Simulation summary

At the RPBE level, Ir migration along the Ti-terminated Rh(111)/TiN(111) coincidence interface (16:13 coincidence cell, rotation angle 13.9°, TiN strained by -0.4% and -0.4%) (remark: the same calculation in r2SCAN missed its lab check; an idealized interface; metastable, as the host can rebuild around the defect) shows an excess energy of the Ir_Rh–V_Rh defect complex over the most favorable Ir state there of 1.33 eV.